First-principles data

Task: estimate the vdW-DF3-opt1 result for Ag4GeS4Se2Si (Cm) (remark: doubtful: it includes the strain energy of another functional's geometry).
Answer: mixing enthalpy with respect to Cm Ag4SiGeSe6 and Cm Ag4SiGeS6 -13.29 meV atom⁻¹